First-principles data

When Al2Ag5Ni (P4/mmm) is calculated with r2SCAN meta-GGA, the intrinsic resistivity at 300 K is 6.2 μΩ-cm. When Sc2O (Fd-3m) is calculated with r2SCAN meta-GGA, the intrinsic resistivity at 300 K is 79.9 μΩ-cm. When Zn3Li (P6_3/mmc) is calculated with r2SCAN meta-GGA, the intrinsic resistivity at 300 K is 6.7 μΩ-cm. We ran r2SCAN meta-GGA on Ta2MgB6 (R-3m) and found that its intrinsic resistivity at 300 K is 10.6 μΩ-cm. We ran r2SCAN meta-GGA on MoNb2Se (P4/nmm) and found that its intrinsic resistivity at 300 K is 80.0 μΩ-cm. We ran r2SCAN meta-GGA on AgPdMgDy (F-43m) and found that its intrinsic resistivity at 300 K is 20.9 μΩ-cm. We ran r2SCAN meta-GGA on Sn4ZnCu3Lu4 (P3m1) and found that its intrinsic resistivity at 300 K is 29.2 μΩ-cm. When NbZrB4 (P6/mmm) is calculated with r2SCAN meta-GGA, the intrinsic resistivity at 300 K is 6.6 μΩ-cm. When CuMgGe (F-43m) is calculated with r2SCAN meta-GGA, the intrinsic resistivity at 300 K is 7.7 μΩ-cm. When Sc2B2N (R-3m) is calculated with r2SCAN meta-GGA, the intrinsic resistivity at 300 K is 17.4 μΩ-cm. When AuCuSc (Cmcm) is calculated with r2SCAN meta-GGA, the intrinsic resistivity at 300 K is 15.4 μΩ-cm. We ran r2SCAN meta-GGA on NdNa3As (P4/nmm) and found that its intrinsic resistivity at 300 K is 23.8 μΩ-cm.